Simulation summary

Formula  Case  Theory  Remark  NQCC C_Q for ¹⁷O [MHz]
amorphous InGaZnO4 of low density (4.75 g/cm³)  O atom (bonded to 2 In, 1 Ga and 1 Zn; 3.82 Å from the defect) at interstitial H (charge +1; as a hydroxyl; nearest metals Zn at 2.6 Å, In at 2.6 Å, In at 2.7 Å, Ga at 3.3 Å and Ga at 3.6 Å)  HSE06 on r2SCAN geometries  such values missed their lab check; a learned potential made the glass; includes a lasting rearrangement of the glass; the sign means little, as η is near 1  -2.90